Ni2P2O7 in C2/m, (110) surface, 9.9 Å film by vdW-DF-cx (remark: not the ground state; doubtful: it includes the strain energy of another functional's geometry) => surface energy σ 0.78 J m-2